Computed values

orthorhombic Ca3ZnO4 (Pmn2_1, no. 31) | r²SCAN + spin-orbit coupling | valence spin splitting 0.00 meV | conduction spin splitting 0.00 meV
monoclinic C5H3BrO2 (P2_1/c, no. 14) | r²SCAN + spin-orbit coupling | valence spin splitting 0.00 meV | valence spin splitting coefficient α 0.00 eV Å | conduction spin splitting 0.00 meV | conduction spin splitting coefficient α 0.00 eV Å
trigonal RbIrSe2 (P-3m1, no. 164) | r²SCAN + spin-orbit coupling | valence spin splitting 0.00 meV | valence spin splitting coefficient α 0.00 eV Å | conduction spin splitting 0.00 meV | conduction spin splitting coefficient α 0.00 eV Å
rhombohedral CaBi2S4 (R-3m, no. 166) | r²SCAN + spin-orbit coupling | valence spin splitting 0.00 meV | valence spin splitting coefficient α 0.00 eV Å | conduction spin splitting 0.00 meV | conduction spin splitting coefficient α 0.00 eV Å